formula & system & functional & remark & sphere-projected s population difference for the same atom (defective minus defect-free) \\
\hline
a-InGaZnO4 cooled at a rate of 270 × 10¹² K/s & In atom (with a share of the trapped electrons; neighbours O at 2.17, 2.25 and 2.48 Å; nearest metal Zn at 2.65 Å; 3.49 Å from the defect) at interstitial H (charge -1; as a hydroxyl; nearest metals Ga at 2.5 Å, Zn at 2.6 Å, Zn at 2.7 Å, In at 2.7 Å and Zn at 2.8 Å) & r2SCAN & a learned potential made the glass; it may ionize in a larger cell; metals trap two of the electrons, and in HSE06 such forms are almost never as stable as charge +1; includes a lasting rearrangement of the glass & 0.30 \\